Simulation summary

Task: estimate the r2SCAN+rVV10 result for a (11-20)-oriented surface of greenockite (cadmium monosulfide) (top layer CdS, then CdS).
Answer: tensile surface stress averaged over directions 0.2 N/m

Q: What does r²SCAN give for a neutral rhenium vacancy in orthorhombic Ho3ReB7 (Cmcm) (rhenium-rich environment)?
A: The formation energy is 4.31 eV.

Q: What does r2SCAN with HSE06 band edges give for lithium replacing calcium in orthorhombic Ca2BiVO6 (Cmc21) (in the growth limit that most favours this defect) (remark: further charges may be stable)?
A: The formation energy with Fermi level in mid gap is 0.24 eV.

Task: estimate the r²SCAN result for the (001) tetragonal Sr4ZnIn3 surface (P4/mmm) (top layer a half-occupied layer of Zn, then Sr).
Answer: work function 3.49 eV

Task: estimate the r²SCAN result for the (101) surface of NdPtGa (Pnma) (ending in NdPt over Nd).
Answer: surface energy 1.04 J/m2

Q: What does r²SCAN give for the (100) monoclinic Gd2AlGe2 surface (C2/c) (top layer a half-occupied layer of Al, then Ge)?
A: The moment within spheres of topmost atoms (Gd) is 7.19 μB.

Task: estimate the r2SCAN+rVV10 result for Sr as a dilute alloying solute in orthorhombic Y5In2Bi2 (Cmce) (remark: it replaces Y).
Answer: heat of solution at saturation 0.28 eV and change of volume 10.4 Å³ per solute atom

Task: estimate the r2SCAN+rVV10 with HSE06 band edges result for a magnesium vacancy in orthorhombic MgZnSe2 (Pmn21) (in the growth limit that most favours this defect).
Answer: formation energy with Fermi level in mid gap 1.54 eV